* NaNdO2 (I41/amd): PBEsol+SOC theoretical band gap 0.00 eV
* Ti2NiAl (P4/mmm), neutral H interstitial, 32-atom cell: BLYP density of states within about 0.4 eV of the Fermi energy 1.036 states/eV per atom
* SnZnSSe (#156): GLLB-SC electron band mass 0.59 m₀
* Ta3V3O13 (Cm), N substituting for O (site 12 of 13), 1 in 26: hybrid DFT (HSE06) substitution energy E_sub 3.30 eV
* LaRh₂B₂N (#139), (100) facet, 9.7 Å film: MS0 density of states within about 0.2 eV of the Fermi energy 0.258 states/eV per atom
* BaPtPdAl₂ (#67), (110) facet, 8.9 Å film: r²SCAN+SOC (remark: doubtful: it includes the strain energy of another functional's geometry) E_surf 0.88 J m⁻²
* Sb₃AsTe₃ (#12), neutral Sb-on-As antisite defect (Sb_As), 42-atom cell: HSE06+D3(BJ) density of states within about 0.4 eV of the Fermi energy 0.134 states/eV per atom
* Hf₃ZrS₂Se₆ (#8), neutral Se monovacancy (V_Se) (site 2 of 4), 36-atom cell, from the pure elements: r²SCAN+rVV10 (remark: doubtful: it includes the strain energy of another functional's geometry) formation enthalpy 3.63 eV
* ZnFePO₅ (#2), neutral O monovacancy (V_O) (site 2 of 5), 32-atom cell: DFT (r2SCAN) total spin moment per cell 0.000 μ_B, largest local spin magnetic moment μ_spin 3.929 μ_B
* PdAuAg₄ (#12): hybrid DFT (HSE06) density of states within about 0.4 eV of the Fermi energy 0.236 states/eV per atom
* BaCrNiAs₂ (#119), neutral Cr-on-Ni antisite defect (Cr_Ni), 25-atom cell: DFT (r2SCAN) (remark: doubtful) mean outward displacement of first-shell atoms from the defect site 0.066 Å, largest displacement of a host atom 0.068 Å
* CuMoO4-III (P-1), (010) surface, 4.8 Å film: DFT (r2SCAN) (remark: not the ground state) IP 7.31 eV
* Pb₄Mg₂Ge₂SeS₇ (#42): DFT (r2SCAN) theoretical band gap 0.40 eV
* CaNiIn4 (Cmcm), (110) surface, 12.7 Å film: HISS WF 3.83 eV
* ScHf2N3 (P-3m1): optB86b-vdW density of states within about 0.4 eV of the Fermi energy 0.274 states/eV per atom
* Mg₂IrSi₂ (#127), neutral Si monovacancy (V_Si), 40-atom cell: hybrid DFT (HSE06) density of states within about 0.4 eV of the Fermi energy 0.193 states/eV per atom
* ZrPt₇Si₂ (#139): DFT (PBEsol) ΔH_f -0.90 eV/atom
* BaSrTiSnO₆ (#216): WC (remark: doubtful) harmonic average of the effective mass of holes over crystal directions 1.116 m₀
* CrPdAs (#62), (001) facet, 15.1 Å film: vdW-DF density of states within about 0.2 eV of the Fermi energy 0.400 states/eV per atom, electron spin polarization in an energy window around E_F 48.18 %, largest local spin magnetic moment μ_spin 3.349 μ_B
* Ca₂AgSi₃ (#69): DFT (PBEsol) density of states within about 0.4 eV of the Fermi energy 0.246 states/eV per atom
* Zr₂Ni₂InSb (#122): PET-OMat-S (machine-learned potential) average volume per atom 19.3 Å³/atom
* Ir2Rh (P-3m1), (0001) surface, 19.8 Å film: HSEsol WF 5.67 eV
* Fe₅Ir₇ (#65): hybrid DFT (HSE06) (remark: not the ground state; doubtful) ΔH_f -0.11 eV/atom
* BaZrPd2Sb2 (P-3m1): WC (remark: doubtful: it includes the strain energy of another functional's geometry) ΔH_f -0.91 eV/atom